Simulation summary

Task: estimate the PBEsol result for Si8Ge3C in Pm (remark: doubtful).
Answer: average DOS within approximately ±0.4 eV of the Fermi level 0.289 states/eV per atom

Q: What does PBEsol give for the (100) surface of Hf4AgCu in C2/m (22.7 Å film)?
A: The specific surface energy is 2.84 J/m^2.

Task: estimate the HSE03 result for a sheet of MoSSe in P-3m1 (2 layers).
Answer: calculated min. direct gap 2.021 eV

Task: estimate the PBE result for a substitutional Zn impurity at the Ga site in GaAl₃In₂N₆ in P3m1 (1 in 4).
Answer: lattice parameter a 3.278 angstrom, lattice parameter c 16.17 angstrom, ⟨d⟩ from the doped site to its 4 NNs 2.054 angstrom and atomic volume change ΔΩ/Ω0 -0.061 %